With PET-OMAD-S (machine-learned potential), we obtain for InGa2AlSbP3 (Pm) a Hill shear modulus of 32.94 GPa, a polycrystalline Young's modulus (Hill) of 84.88 GPa, a highest Γ-point phonon frequency of the simulation cell of 407.5 cm⁻¹, an enthalpy of mixing ΔH_mix from the Pm end members Ga3AlSbP3 and In3AlSbP3 of -6.444 meV per atom, a νH of 0.288 and an empirical Vickers hardness estimate of 4.974 GPa. Calculations on 3R-TaS2 (R3m) (+1% biaxial strain in the (0001) plane) with HSEsol yield a density of states N(E) averaged over approximately EF ± 0.2 eV of 0.632 states/eV per atom and a mean Fermi velocity ⟨vF⟩ of 3.241 10⁵ m/s. With DFT (PBEsol), we obtain for Na4BaP2 (R-3m) a CBM effective mass of 0.13 m0. With DFT (PBEsol), we obtain for La4Se3O4 (Amm2) (remark: doubtful: the k-mesh, or the interpolation on it, may be too coarse) a one-third of the trace of the high-frequency dielectric tensor of 10.40.